Calculated properties

| crystal | space group | case | functional | remark | result |
|---|---|---|---|---|---|
| Ca3STe2 | P63/mmc | (10-10) surface, 11.0 Å film | PBEsol+D3(BJ) | doubtful: the cells may differ in a second way, such as a distortion that only some of them made, so their differences needn't come from the stated change | computed smallest direct gap 0.178 eV |
| Al8Cu2Ag3Ni | Pm | - | r²SCAN | doubtful: it includes the strain energy of another functional's geometry | energy of mixing from Ag2CuAl4 and Ni2CuAl4 in the R3m structure 13.85 meV/atom |
| Al3Ga4InN8 | Pm | neutral antisite Ga on the In sublattice, 64-atom supercell, elemental reference states | PBEsol | - | formation energy -1.70 eV |
| (100) SnNi3Pt4 surface | I4/mmm | 3.9 Å slab | PBEsol+SOC | - | work function 5.12 eV |
| Pb2TiNbO6 | Fm-3m | Bi substituting for Pb, 1 in 8 | r²SCAN | - | substitution energy 2.56 eV |
| Y4ScS4 | I4/m | In substituting for Sc, 1 in 4 | PBEsol | - | density of states within about 0.4 eV of the Fermi level 0.518 states/eV per atom |
| LaPt | - | (110) film, about 13 Å thick, with Sc for the outermost La | vdW-DF3-opt2 | - | work function 4.24 eV |
| Sc5Hf3N8 | R-3m | C substituting for N (next to 2 Hf and 4 Sc), 1 in 16 | PET-MAD-S 1.6 (machine-learned potential) | - | substitution energy 2.27 eV |
| BeK4As2 | R-3m | neutral antisite Be on the As sublattice, 49-atom supercell | DD-RSH-CAM | - | computed widest gap near the Fermi level 1.542 eV; computed gap between filled and empty levels 1.542 eV; net spin moment of the cell 3 μB; largest spin moment on one atom 0.418 μB |
| (110) CoSc4Sb surface | C2/c | 12.8 Å slab | PBEsol+U | - | computed band gap 0.00 eV |
| CrTi3ZrC5 | R3m | neutral Zr vacancy, 40-atom supercell, elemental reference states | PBEsol | - | formation energy 6.98 eV |
| Cu2GeS2Se | Imm2 | - | SevenNet-0 (machine-learned potential) | - | formation energy -0.31 eV/atom |
| cadmium polonide (CdPo) | F-43m | (110) face, 9.5 Å slab | r2SCAN+D3(BJ) | - | ionization energy 5.10 eV |
| Cu3CaSr2O6 | C2/m | - | PBEsol | - | density of states within about 0.4 eV of the Fermi level 0.202 states/eV per atom; shear modulus (Hill average) 70.92 GPa; Young's modulus (Hill average) 179.1 GPa; highest zone-centre vibration of the computed cell 543.3 cm⁻¹; energy of mixing from SrCuO2 and CaCuO2 in the P4/mmm structure 7.913 meV/atom; Poisson's ratio (Hill average) 0.262 |
| Bi2Ni2TiMg | I-42d | - | PBEsol | - | volume 18.7 Å³/atom |
| GaBa4 | I4/m | - | PBEsol | - | formation energy -0.18 eV/atom |